Simulation summary

BaCr2As2 (I4/mmm), (101) face, 7.6 Å thick film
functional: DFT (PBEsol)
remark: not the ground state; doubtful
magnetization M: 0.35 μ_B/atom

VSnS2Se2 (Pm), two-dimensional (2D) nanosheet, 1 ML
functional: PBE+D3(BJ)
magnetization M: 0.14 μ_B/atom